DFT results

Within r2SCAN meta-GGA, WTi3O8 (Immm) is found to have an average volume per atom of 10.7 Å3/atom.
AuSn2Bi (R-3m) was studied in PET-OMat-S (machine-learned potential), where its ΔHf equals -0.07 eV atom⁻¹.
Y6AsSb5(0 1 0) surface (C2/m) (12.8 Å thick layer) was studied in DFT (PBEsol), where its surface energy equals 1.12 J/m^2.
GaAlNP (P3m1) was studied in DFT (PBEsol), where its average volume per atom equals 15.4 Å3/atom.